Simulation summary

With r²SCAN, we obtain for Co₇OsPt₂₄ (#221) a bulk modulus of 248 GPa.
Calculations on InSe (R-3m) with rev-vdW-DF2 yield an energy of formation of -0.5 eV per atom. When InSe (phase not stated) is measured, the formation enthalpy is -120 kJ/mol, or -0.622 eV/atom.